| formula | space group | system | functional | remark | result |
|---|---|---|---|---|---|
| clean Si(001)-(2×1) surface with As as the topmost atomic layer | - | reaction P2(g) → P2* (adsorption of a growth species), 2.36 nm² cell | rev-vdW-DF2//r2SCAN+rVV10 | not checked against measurements | ΔE_ads (negative when energetically favorable) -0.44 eV |
| gaseous ZnCl(NMe2)⁺ | - | doublet, cation of: chloro(dimethylamido)zinc | ωB97X-D3(BJ) | - | net atomic charge of zinc in the Hirshfeld scheme 0.70 e; net atomic charge of chlorine in the Hirshfeld scheme -0.18 e; sum of Hirshfeld atomic charges in the dimethylamido ligand 0.48 e; integrated spin density on the Zn atom (Hirshfeld partitioning) 0.04; integrated spin density on the Cl atom (Hirshfeld partitioning) 0.00; spin population (Hirshfeld) on N(CH3)2 0.96 |
| monoclinic HfO2 | P21/c | N on O's site, on the O site with 3 Hf neighbours at a mean 2.08 Å, net spin 1 μB at charge 0 and 0 μB at charge -1, in a metastable form at charge -1 | HSE06 + one-dimensional multiphonon theory | one charge is never the lowest (negative U); the host also self-traps holes; from an extrapolated curve; other routes probably dominate; near or past the s-wave limit, so it only shows fast capture; such values missed their lab check badly, and real capture can be far faster | direct NMP hole capture cross section, 300 K, charge state -1 1.5e-15 cm²; direct NMP hole capture cross section, 150 K, charge state -1 8.2e-16 cm²; direct NMP hole capture cross section, 450 K, charge state -1 3e-15 cm²; nonradiative hole capture coefficient at 300 K, direct multiphonon emission, for a centre initially in charge state -1 9.7e-09 cm³/s; activation energy of the hole capture cross section near 300 K for charge state -1 0.04 eV |
| SiHOH(ads) → SiOH(ads) + H(ads) on the Mo(110) surface | - | - | rev-vdW-DF2 | - | d(Si–H) at the transition state for the bond being cleaved 1.83 Å; TS imaginary mode frequency with a frozen slab (absolute value) 243 cm⁻¹; net charge on the adsorbate at the saddle point (Bader partitioning) -0.43 e; ZPE correction to E_a,fwd -0.05 eV |
| ZnInGaO4 | R3m, rhombohedral | Cr-for-Zn substitution, ordered model, charge +2, 2 unpaired electrons, no free-carrier scattering, 1e20 defects/cm³, averaged over directions | PBEsol (partly with r2SCAN force constants) + T-matrix and Boltzmann transport | the same calculation in r2SCAN missed its lab check on dopants that give free carriers; the defect's scattering is probably a little low; leaves out scattering by the defect's spin or reorientation; the real, disordered material conducts heat much less well | κ_L (300 K, defect IFC perturbation only) 19.9 W/(m K) |
| the gas-phase dissociative electron attachment e⁻ + SiMe2(OEt) → SiMe(OEt) + CH3⁻ | - | - | CCSD(T)//ωB97X-D3(BJ) | not checked against measurements | thermochemical onset at 0 K 2.10 eV |
| adsorbate-free Cu(111) surface | - | ordered monolayer of the carboxylic acid C7HF5O2 (R-COOH → RCOO* + ½ H2, R = pentafluorophenyl), 2.6 molecules per nm², 1 per cell | r2SCAN+rVV10 on rev-vdW-DF2 geometries | not checked against measurements | monolayer formation energy per molecule from the uncoated substrate and the vapor (negative values favorable) -1.12 eV; WF of the uncoated surface 4.97 eV |
| amorphous ternary oxide containing indium and gallium in a mole ratio of 3 to 1 | - | In atom (bonded to 4 O; to 6 O without the defect; 2.39 Å from the defect) at an O vacancy (charge +2; the missing O was bonded to 3 In and 1 Ga; nearest metals In at 2.4 Å, In at 2.4 Å, In at 2.7 Å, Ga at 3.0 Å and Ga at 3.5 Å) | DFT-r2SCAN | not checked against measurements; a learned potential made the glass; includes a lasting rearrangement of the glass; without the cell's charged background, about 0.2 eV higher per unit of positive charge; with the core hole its sign may differ | initial-state indium 1s core-electron binding energy minus its mean value in the film without defects 0.45 eV; initial-state indium 1s core-electron binding energy minus that of the same atom without the defect -0.16 eV |
| gas-phase dissociative electron attachment e⁻ + BH2(tBu) → BH2 + tBu⁻ | - | - | r2SCAN-D4//ωB97X-D3(BJ) | not checked against measurements | thermochemical onset at 0 K 3.92 eV |
| one Ti atom on free-standing pristine monolayer GaSe | - | - | RPBE on r2SCAN+rVV10 geometries | not checked against measurements; the highest hop lies on one face, not in the crossing; a lower state that displaces an atom of the sheet isn't counted | permeation barrier across the sheet, referenced to the lowest-energy site 1.40 eV |
| HfZrO4 | Pc, monoclinic | H in an interstitial position neighboring a C-for-O substitution, polar orthorhombic phase, Hf and Zr in alternate (001) planes, charge +3, at a 3-fold site of O, C1 symmetry, local vibrational mode: the highest of 5, mainly a stretch of C-H | PBEsol at r2SCAN's lattice | the structure may be metastable in r2SCAN | mode frequency (harmonic) 2870 cm⁻¹ |
| solid Rh2(C11H19N2)4 (C11H19N2 has SMILES CC(C)(C)c1cc(C(C)(C)C)[n-]n1) | - | molecular crystal, space group C2/c, 2 formula units per primitive cell | PBE0-D4//rev-vdW-DF2 | the same calculation in rev-vdW-DF2 missed its lab check on differences between like compounds; melting and decomposition are ignored; this method overstates metal-organics' vapor pressures, on average over tenfold | log10 of the vapor pressure in Pa at 25 °C -7.7; log10 of the vapor pressure in Pa at 250 °C 3.5; log10 of the vapor pressure in Pa at 300 °C 4.7; log10 of the vapor pressure in Pa at 350 °C 5.8; T_sub(P_vap = 1 Torr) 480 K |
| amorphous ternary oxide containing indium and zinc in a mole ratio of 1 to 3 | - | O atom (bonded to 4 Zn; to 3 Zn without the defect; 2.55 Å from the defect) at an O vacancy holding one H (charge -1; as H on metal; the missing O was bonded to 1 In and 3 Zn; nearest metals Zn at 1.5 Å, Zn at 1.8 Å, In at 2.0 Å, Zn at 2.5 Å and Zn at 3.1 Å) | DFT-r2SCAN | not checked against measurements; a learned potential made the glass; it may ionize in a larger cell; metals trap two of the electrons, and in HSE06 such forms are almost never as stable as charge +1; without the cell's charged background, about 0.2 eV higher per unit of positive charge; with the core hole its sign may differ | initial-state oxygen 1s core-electron binding energy minus its mean value in the film without defects -0.54 eV; initial-state oxygen 1s core-electron binding energy minus that of the same atom without the defect 0.09 eV |
| interstitial O in amorphous In-Ga-Zn oxide (In:Ga:Zn = 1:1:4) | - | at a site where it rests at charge 0 as a peroxide ion, with O bonded to Zn at 2.03 Å, Zn at 2.10 Å, Zn at 2.11 Å, and O bonded to Zn at 1.96 Å, In at 2.26 Å | HISS | a learned potential made the glass; not checked against measurements, and a related check on crystals missed; a single hole may be bound too weakly; one site in one model | correlation energy U -0.92 eV |
| Al_i in amorphous MgSiO3 | - | mean over cells' lowest sites | r2SCAN+rVV10 on r2SCAN geometries | not checked against measurements; a learned potential made the glass; charge or spin leaves the guest in some cells | ε(1+/0) − E_v 3.98 eV |
| gaseous Nb(NtBu)H2⁺ | - | rearranged, cation of: (tert-butylimido)dihydridoniobium | ωB97M-V//ωB97X-D3(BJ) | a ground state's spin is unsure | ground-state multiplicity 3 |
| α-Al2O3 | R-3c | Ni on Al's site, charge -1, 2 unpaired electrons, no free-carrier scattering, 1e20 defects/cm³, averaged over directions | HSE06 (partly with r2SCAN force constants) + T-matrix and Boltzmann transport | the same calculation in r2SCAN missed its lab check on dopants that give free carriers; the defect's scattering is probably a little low; leaves out scattering by the defect's spin or reorientation | reduction in lattice thermal conductivity at 300 K 13 %; thermal resistivity increment ΔW (300 K) 4.1 m K/kW |
| dissociation step Mo(NH2)F3(ad) → MoF3(ad) + NH2(ad) on β-Mo2N(001) with mixed Mo/N termination | - | - | RPBE//rev-vdW-DF2 | - | activation barrier relative to the adsorbed reactant 1.04 eV |
| amorphous In-Ga-Zn oxide (In:Ga:Zn = 5:1:3) | - | In atom (bonded to 5 O at 2.10 to 2.14 Å), defect-free, quenched sample 3 | DFT-r2SCAN | such values missed their lab check, which had only other elements; a learned potential made the glass | nuclear quadrupole interaction constant C_Q(¹¹⁵In) 173 MHz; quadrupolar asymmetry 0.55 |
| initially bare β-Si3N4(10-10) surface at an adsorbed Cl coverage of 1.5 nm⁻² | - | reaction Cl(g) → Cl(surface), 1.32 nm² cell | HSE06//r2SCAN+rVV10 | not checked against measurements; a rebuilt layer, which a real surface needn't reach | integral reaction energy at this coverage, averaged from zero coverage -4.32 eV |
| otherwise unpassivated Si(001)-2×1 surface | - | band of the bend of SiH bonded to three Si (2 modes per cell) at the reacting site after the step SiH2* → SiH* + H* (bridging neighbouring atoms of two dimers in one row (Si and Ge)), 2.4 nm² cell | DFT-PBEsol | the product may have lower forms | intensity-weighted mean harmonic frequency 578 cm⁻¹ |
| amorphous oxide with a metal composition of In:Ga:Zn = 1:2:1 | - | O atom (bonded to 2 In and 1 Ga at 1.81 to 2.12 Å), defect-free, quenched sample 1 | r2SCAN with semicore states | such values missed their lab check; a learned potential made the glass | nuclear quadrupole coupling constant C_Q of ¹⁷O 4.25 MHz |
| cod adsorbed on Rh(211) | - | cod: 1,5-cyclooctadiene | rev-vdW-DF2 | this method missed its lab check | E_ads (negative if bound) -2.73 eV; E_f (vs. CH4(g), H2(g)) 5.46 eV |
| Sn substituted at the Ti position in non-crystalline TiSi | - | mean over sites | DFT-r2SCAN | not checked against measurements; a learned potential made the glass; some hops differ from the host atom's; sites were chosen for an easy hop of the host's atom | vacancy binding energy, E_b, with a neighbouring Ti vacancy (positive if attractive) 0.04 eV |